Computed values

We ran HISS on Pd on Zr's site in monoclinic ZrO2 (P21/c) (net spin 0 μB at charge -2 and 1 μB at charge -3) (remark: the host also self-traps holes; such barriers missed their lab check, and real ones can be far lower) and found that its Marcus capture barrier (hole capture at charge -3) is 1.87 eV.
When the Os_Ga defect in zinc blende GaP (spin magnetic moments of 1 and 2 μB in charge states 0 and -1, respectively) is calculated with HSE (remark: the spin is unsure; such barriers missed their lab check, and real ones can be far lower), the Marcus capture barrier (electron capture at charge 0) is 0.45 eV.
When the Si_i defect in zinc blende SiC (spin magnetic moments of 1 and 2 μB in charge states +3 and +2, respectively) is calculated with DD-r2SCAN (remark: the spin is unsure; depends on the cell's size; such barriers missed their lab check, and real ones can be far lower), the Marcus capture barrier (electron capture at charge +3) is 0.47 eV.
We ran HSE on the Re_Ti defect in tetragonal SrTiO3 (I4/mcm) (spin magnetic moments of 0 and 1 μB in charge states +3 and +2, respectively) (remark: the carrier changes its orbital on the way; depends on the cell's size; may include a distortion of the host itself; such barriers missed their lab check, and real ones can be far lower) and found that its Marcus capture barrier (electron capture at charge +3) is 0.03 eV, its classical capture barrier from the configuration-coordinate curves (hole capture at charge +2) is 0.35 eV and its Marcus capture barrier (hole capture at charge +2) is 0.34 eV.